DFT results

compound	space group	functional	remark	magnetic anisotropy constant [MJ/m³]	magnetic anisotropy energy [meV per magnetic atom]
Ba2VS4	I4/mmm	r2SCAN + spin-orbit coupling	-	0.015	0.016
Hf3CoRh2	No. 123	r2SCAN + spin-orbit coupling	-	0.025	0.016
HfMn2Pt9	No. 123	r2SCAN + spin-orbit coupling	-	0.46	0.26
FePtSe4	No. 12	r2SCAN + spin-orbit coupling	-	0.77	0.58
ScMn2Ni9	No. 123	r2SCAN + spin-orbit coupling	-	-0.18	-0.016
FeCo2	P4/mmm	r2SCAN + spin-orbit coupling	-	-0.53	-0.037
MgMnAs	No. 129	r2SCAN + spin-orbit coupling	-	0.015	0.0050
SrPtIrO6	P312	r2SCAN + spin-orbit coupling	may be wrong, to judge by measurements	35.1	28
Ca3Cr2O7	No. 139	r2SCAN + spin-orbit coupling	-	0.11	0.045
RhPt6Sb	No. 123	r2SCAN + spin-orbit coupling	-	-4.36	-3.4
FeIrPd	No. 129	r2SCAN + spin-orbit coupling	-	0.74	0.19
Nb3Co8Al	R3m	r2SCAN + spin-orbit coupling	-	-0.012	-0.0015